Computed values

When the band of the rock of CH3 bonded to Si (mixed with the antisymmetric Si-C stretch of CH3 bonded to Si; the 2nd highest in wavenumber of 3 such; 2 modes per cell) at the reacting site before the step O-SiMe3* + Sn(NMe2)4 → O-Sn(NMe2)3* + SiMe3(NMe2) (earlier: SiMe3(NMe2) binds at O-H and loses NMe2 as HNMe2) on α-cristobalite SiO2(101) slab bearing 4.9 single silanols (≡Si-OH) per square nanometer of surface (A_cell = 1.6 nm²) is calculated with rev-vdW-DF2 (remark: such values missed their lab check in r2SCAN+rVV10), the harmonic wavenumber (intensity-weighted mean) is 748 cm-1.